| Compound | Case | Theory | Remark | Change in adsorption energy relative to the clean surface (positive = weaker binding) [eV] |
|---|---|---|---|---|
| RhCl(CO)2 adsorbed on the Rh(211) surface precovered with 7.5 × 10^14 CH3/cm² | 1.07 nm² surface supercell | r2SCAN+rVV10//rev-vdW-DF2 | the same calculation in rev-vdW-DF2 missed its lab check on clean surfaces; the layer rearranges into a higher form than its reference, and a lower one may exist; an adsorbed state may be short-lived; it may split as it lands; the slab's lower magnetic state isn't used | 2.33 |